DFT results

| compound | space group | system | functional | remark | result |
|---|---|---|---|---|---|
| ordered Ga3.5Al0.5N3P | P3m1, #156 | neutral vacancy on the P sublattice (V_{P}) (next to 4 Ga), 48-atom simulation cell, with respect to the elemental phases | PET-OMAD-S (machine-learned potential) | - | E_form -0.92 eV |
| TlCu3Se2 | - | (100) film, about 14 Å thick | HSE12s | - | calculated minimum direct band gap 0.899 eV |
| GaI2 | C2 | (100) surface, 20.6 Å film | HSE06 | - | surface formation energy 0.03 J m⁻² |
| IrF3 | R-3c, #167 | (11-20) slab, t_film = 7.4 Å | HSE06 | - | mean NN distance 1.956 Å; film thickness measured between the outermost atomic centers 7.484 Å; minimum interatomic distance 1.887 Å |
| CrNb5CN5 | Pm, #6 | Nb-site Bi (Bi_{Nb}) (site 5 of 5), substitution level 1/10 | r2SCAN | not the ground state | substitution energy 6.49 eV |
| NbFeGe2 | P4/nmm, #129 | - | r2SCAN | - | atomic volume 15.3 Å^3/atom |
| NbTi2 | I4/mmm, #139 | (001) slab, t_film = 13.1 Å | r2SCAN+SOC | - | work function Φ 3.33 eV |
| SnZrS3Se | Cm, #8 | sheet, 1-layer slab | HSE06+D3 | - | energy of cleavage 0.21 J m⁻² |
| K2SnZrSe4 | P2/m | neutral Se interstitial, 32-atom cell | r2SCAN | - | total magnetic moment per cell 0.001 μ_B; largest single-site spin moment (m_max) 0.000 μ_B |
| NbCo3 | R-3m | (0001) surface, 20.5 Å film | PBEsol | - | work function Φ 4.91 eV |
| BiHgBaNa | F-43m, #216 | (110) slab, t_film = 5.7 Å | HISS+SOC | - | calculated minimum direct band gap 1.190 eV |
| PbMo3Nb3Si | R3, #146 | - | MACE-MPA-0 (machine-learned potential) | - | atomic volume 17.0 Å^3/atom |
| Sn3Pt2Sc3 | P-62m, #189 | (10-10) slab, t_film = 19.3 Å | PBEsol | - | work function Φ 3.88 eV |
| Al3AsSb2 | I-4m2, #119 | (100) slab, t_film = 4.3 Å | HISS | - | calculated minimum direct band gap 2.311 eV |
| zircon-type ScAsO4 | - | (110) slab, t_film = 7.1 Å | r2SCAN | - | VBM depth below vacuum 8.19 eV |
| CoIr2 | C2/m, #12 | (001) slab, t_film = 12.0 Å | PBEsol+DMFT | - | largest long-lived d-shell local moment in the paramagnetic state 1.029 μ_B; max. instantaneous d moment 1.734 μ_B; quasiparticle mass enhancement 1/Z 1.818 |